Q: What does DD-RSH-CAM give for ScGaWO6 (P-31c) (on the lattice of ScInWO6)?
A: The computed electronic band gap is 4.49 eV.

Q: What does DFT-PBEsol give for KLu2NbO6 (C2/m)?
A: The computed electronic band gap is 3.37 eV.

Task: estimate the DFT (LDA) result for Ca3CuSr (Pm-3m) (at the lattice parameters of SrCa3Pt).
Answer: computed electronic band gap 0.00 eV

Task: estimate the DFT (LDA) result for zinc germanate (I-42m) (at the lattice parameters of Zn2SiO4).
Answer: computed electronic band gap 2.27 eV
Experimentally, unstrained Zn2GeO4 (R-3) has a band gap of 4.9 eV (300 K).

Task: estimate the DFT (LDA) result for La2P2PdPt (P-6m2) (+2% (0001) biaxial strain, out-of-plane dimension fixed).
Answer: computed electronic band gap 0.00 eV

Task: estimate the DFT-HSE06 result for GeTe4Zn2 (I-42m) (-1.5% [100] uniaxial strain).
Answer: computed electronic band gap 1.33 eV

Q: What does DFT-HSE06 give for AgCuGe2N2O2 (Pm)?
A: The computed electronic band gap is 2.19 eV.

Task: estimate the DFT-PBEsol result for ordered KNa0.5Li0.5ZnSe2 (C222) (at the lattice parameters of K2NaLiZn2Te4).
Answer: computed electronic band gap 1.11 eV